Simulation summary

O vacancy near the interface of SiO2 on both polar faces of 4H-SiC, 5.2 Å into the amorphous SiO2 from interface 1, the Si face, (0001), of 4H-SiC against SiO2, total charge 0, reaction: Si-Si + HF → Si-F + H-Si; r2SCAN + transition-state theory with a kT/h prefactor (remark: one path at one site in one model; not checked against measurements); order of magnitude, log10(k/s⁻¹), of the forward rate with zero-point vibrational energy correction at 125 °C: -3.8; order of magnitude, log10(k/s⁻¹), of the forward rate with zero-point vibrational energy correction at 400 °C: 3.3; log10 k_−1 (k_−1 in s⁻¹, reverse step, ZPE-corrected) at 125 °C: -33.8; log10 k_−1 (k_−1 in s⁻¹, reverse step, ZPE-corrected) at 400 °C: -14.5
silicon dangling bond with three oxygen neighbors close to the interface of nitrided SiO2 with Si(001), 5.8 Å into the amorphous SiO2 from interface 1, total charge 0, reaction: Si• + H2 → Si-H + H; RPBE + transition-state theory with a kT/h prefactor (remark: one path at one site in one model; the same calculation in HSE06 missed its lab check); order of magnitude, log10(k/s⁻¹), of the forward rate with zero-point vibrational energy correction at 125 °C: 9.6; order of magnitude, log10(k/s⁻¹), of the forward rate with zero-point vibrational energy correction at 400 °C: 11.2